Calculations on the (110) surface of B2 ScAg (Pm-3m) (7.2 Å thin film) with revPBE (remark: doubtful: it includes the strain energy of another functional's geometry) yield a γ_surf of 1.05 J/m^2.
Calculations on the (100) surface of Ni3IrGe2Si2 (I4mm) (6.9 Å thin film) with r2SCAN (remark: doubtful: it includes the strain energy of another functional's geometry) yield a γ_surf of 1.10 J/m^2.
Calculations on the (11-20) surface of Al5P2As3 (R3m) (6.0 Å thin film) with PBE+D4 (remark: doubtful: it includes the strain energy of another functional's geometry) yield a γ_surf of 1.05 J/m^2.
With SevenNet-0 (machine-learned potential), we obtain for the (110) surface of ZrTiSi4 (C2/m) (7.0 Å thin film) a γ_surf of 1.71 J/m^2.
With PBE, we obtain for the (001) surface of marcasite-type nickel diantimonide (5.8 Å thin film) a γ_surf of 0.86 J/m^2.
Calculations on the (100) surface of Ga5NP3As (Imm2) (7.5 Å thin film) with r2SCAN+D4 yield a γ_surf of 0.95 J/m^2.
With MACE-MPA-0 (machine-learned potential), we obtain for the (10-10) surface of CuO (cupric oxide) (P63mc) (10.6 Å thin film) a γ_surf of 0.49 J/m^2.
Calculations on the (010) surface of Ta2O5 (tantalum pentoxide) (Pmmn) (6.5 Å thin film) with PBEsol yield a γ_surf of 0.78 J/m^2.